Computed values

We ran r2SCAN meta-GGA on Ta2NbW2Re4 (114) in #139 and found that its surface energy is 3.4 J/m2.

We ran r2SCAN+rVV10 on CdAlBS4 (103) in #82 and found that its surface energy is 0.6 J/m2.

When Ge3Sb4O12 (100) in #220 is calculated with r2SCAN meta-GGA, the surface energy is 0.8 J/m2.

We ran r2SCAN meta-GGA on LiBa2HgPSF2 (120) in #17 and found that its surface energy is 0.5 J/m2.

When Cr3Mo2O12 (010) in #60 is calculated with r2SCAN meta-GGA, the surface energy is 0.9 J/m2.

When Sc7Al9O24 (100) in #8 is calculated with r2SCAN meta-GGA, the surface energy is 1.8 J/m2.

When TiSi39C40 (010) in #6 is calculated with r2SCAN meta-GGA, the surface energy is 2.9 J/m2.

We ran r2SCAN meta-GGA on the (100) surface of LiLa2SbO6 in P21/c and found that its surface energy is 1.1 J/m2.

We ran r2SCAN meta-GGA on the (100) surface of PdTi5Si12O36 in C2 and found that its surface energy is 1.2 J/m2.

We ran r2SCAN meta-GGA on the (010) facet of NaAlO2 (sodium aluminate) in #8 and found that its surface energy is 1.3 J/m2.

We ran r2SCAN meta-GGA on TiSi2O6 (11-2) in #15 and found that its surface energy is 1.4 J/m2.

We ran DFT (PBEsol) on Ni2CuSi (213) in #139 (spin-paired calculation) and found that its surface energy is 2.0 J/m2.

When the (112) surface of Zr8ZnAl5 in Cmmm is calculated with r2SCAN meta-GGA, the surface energy is 2.0 J/m2.

We ran r2SCAN meta-GGA on the (331) surface of BaO in F-43m (remark: may be polar) and found that its surface energy is 0.7 J/m2.

We ran r2SCAN meta-GGA on ScTaMnCo3 (12-32) in #160 and found that its surface energy is 2.4 J/m2.

We ran r2SCAN meta-GGA on ZnAl2As2Te (401) in #20 and found that its surface energy is 0.7 J/m2.